- Ti2Ag3 [I4/mmm], at 15 GPa: PBEsol+DMFT maximum dynamically screened moment of a d shell in the paramagnetic state 0.533 μ_B, largest unscreened (instantaneous) d-shell local moment 1.752 μ_B, ratio of the quasiparticle effective mass to the band mass 1.477
- In2Au2Sn [P3m1]: MS0 (remark: doubtful) N(E) within ~0.2 eV of EF 0.419 states/eV per atom